NbNi2P2 in P-3m1 / r²SCAN / absorption of a small sphere in water (400 to 700 nm): 13 μm²/μm³ / absorption of a small sphere in water (700 to 1350 nm): 4.8 μm²/μm³
SnSiP in Cmcm / r2SCAN+rVV10 / absorption of a small sphere in water (400 to 700 nm): 14 μm²/μm³ / absorption of a small sphere in water (700 to 1350 nm): 4.2 μm²/μm³
W2Ga3Al4 in C2/m / r²SCAN / absorption of a small sphere in water (400 to 700 nm): 6.9 μm²/μm³ / absorption of a small sphere in water (700 to 1350 nm): 3.7 μm²/μm³
Li3Pd in Fm-3m / r²SCAN / absorption of a small sphere in water (400 to 700 nm): 32 μm²/μm³ / absorption of a small sphere in water (700 to 1350 nm): 4.9 μm²/μm³
Ru2FeSi in P4/mmm / r²SCAN / absorption of a small sphere in water (400 to 700 nm): 10 μm²/μm³ / absorption of a small sphere in water (700 to 1350 nm): 5.1 μm²/μm³
CaPtSi3 in I4mm / r²SCAN / absorption of a small sphere in water (400 to 700 nm): 14 μm²/μm³ / absorption of a small sphere in water (700 to 1350 nm): 5.2 μm²/μm³
Sc2Pd2In in P4/mbm / r²SCAN / absorption of a small sphere in water (400 to 700 nm): 19 μm²/μm³ / absorption of a small sphere in water (700 to 1350 nm): 5.2 μm²/μm³
Sr2Pd5Cu2Sb in P4/mbm / r²SCAN / absorption of a small sphere in water (400 to 700 nm): 15 μm²/μm³ / absorption of a small sphere in water (700 to 1350 nm): 3.8 μm²/μm³
MnFe in P-3m1 / r²SCAN / absorption of a small sphere in water (400 to 700 nm): 15 μm²/μm³ / absorption of a small sphere in water (700 to 1350 nm): 5.3 μm²/μm³
YMg2Ni in Cmcm / r²SCAN / absorption of a small sphere in water (400 to 700 nm): 19 μm²/μm³ / absorption of a small sphere in water (700 to 1350 nm): 5.5 μm²/μm³
BaCu3 in P63/mmc / r²SCAN / absorption of a small sphere in water (400 to 700 nm): 24 μm²/μm³ / absorption of a small sphere in water (700 to 1350 nm): 6.5 μm²/μm³
NbNiTe5 in Cmcm / r2SCAN+rVV10 / absorption of a small sphere in water (400 to 700 nm): 15 μm²/μm³ / absorption of a small sphere in water (700 to 1350 nm): 5.8 μm²/μm³
SrCa2Ge4 in Immm / r²SCAN / absorption of a small sphere in water (400 to 700 nm): 9.6 μm²/μm³ / absorption of a small sphere in water (700 to 1350 nm): 12 μm²/μm³
LaPd7Zn5 in Imm2 / r²SCAN / absorption of a small sphere in water (400 to 700 nm): 17 μm²/μm³ / absorption of a small sphere in water (700 to 1350 nm): 5.5 μm²/μm³
Ni3Cu2Ge2 in R-3m / r²SCAN / absorption of a small sphere in water (400 to 700 nm): 20 μm²/μm³ / absorption of a small sphere in water (700 to 1350 nm): 6.3 μm²/μm³
Sc2Ni2Ge in C2/c / r²SCAN / absorption of a small sphere in water (400 to 700 nm): 16 μm²/μm³ / absorption of a small sphere in water (700 to 1350 nm): 5.7 μm²/μm³
Hf2VFe3 in R-3m / r²SCAN / absorption of a small sphere in water (400 to 700 nm): 12 μm²/μm³ / absorption of a small sphere in water (700 to 1350 nm): 3.7 μm²/μm³
FeCo5Ga4 in P4/mmm / r²SCAN / absorption of a small sphere in water (400 to 700 nm): 15 μm²/μm³ / absorption of a small sphere in water (700 to 1350 nm): 5.9 μm²/μm³
Ca2Cu4AuGe3 in P-4m2 / r²SCAN / absorption of a small sphere in water (400 to 700 nm): 27 μm²/μm³ / absorption of a small sphere in water (700 to 1350 nm): 4.7 μm²/μm³
AgCr2Te4 in Fd-3m / r2SCAN+rVV10 / absorption of a small sphere in water (400 to 700 nm): 13 μm²/μm³ / absorption of a small sphere in water (700 to 1350 nm): 9.0 μm²/μm³
Y2C in P-3m1 / r2SCAN+rVV10 / absorption of a small sphere in water (400 to 700 nm): 19 μm²/μm³ / absorption of a small sphere in water (700 to 1350 nm): 9.6 μm²/μm³
Pd2Ag4Au3 in C2/m / r²SCAN / absorption of a small sphere in water (400 to 700 nm): 25 μm²/μm³ / absorption of a small sphere in water (700 to 1350 nm): 4.6 μm²/μm³
La4Ir2Sn3Ge2 in C2/m / r²SCAN / absorption of a small sphere in water (400 to 700 nm): 14 μm²/μm³ / absorption of a small sphere in water (700 to 1350 nm): 5.4 μm²/μm³
Na3PdAs3 in C2/m / r²SCAN / absorption of a small sphere in water (400 to 700 nm): 17 μm²/μm³ / absorption of a small sphere in water (700 to 1350 nm): 14 μm²/μm³